First-principles data

Q: What does r²SCAN+rVV10 give for a neutral W vacancy in NbWTe4 [P-3m1] (48-atom cell, from the pure elements)?
A: The defect formation enthalpy ΔH$_f$ is 2.57 eV.

Q: What does PBEsol give for a neutral vacant Al site in Sr$_2$Ga$_3$Al [P$\bar{6}$m2] (24-atom cell, from the pure elements)?
A: The defect formation enthalpy ΔH$_f$ is 1.17 eV.

Task: estimate the HSE06+D3(BJ) result for Zr$_2$Pd$_3$Te$_{10}$ [P$\bar{1}$] (remark: doubtful: the average over energy may be far from the value at the Fermi level itself, and can even change the other way).
Answer: DOS near E$_F$ (about ±0.4 eV) 0.356 states/eV per atom

Task: estimate the r²SCAN result for AuAg$_3$(010) [Cmcm] (9.9 Å film).
Answer: vacuum work function 4.60 eV

Task: estimate the PBEsol result for LaRhGa(100) [P4/nmm] (10.7 Å film).
Answer: vacuum work function 3.30 eV

Task: estimate the PBEsol+D3(BJ) result for Mg$_2$SSe(110) [I$\bar{4}$2d] (8.2 Å film).
Answer: IP 6.35 eV

Q: What does r²SCAN give for a P-for-N substitution in Hf$_4$BN$_2$ [Cmcm] (1 in 12)?
A: The substitutional energy is 2.59 eV.

Task: estimate the LDA result for PdAu$_4$In(100) [C2/m] (13.0 Å film).
Answer: computed bandgap energy 0.00 eV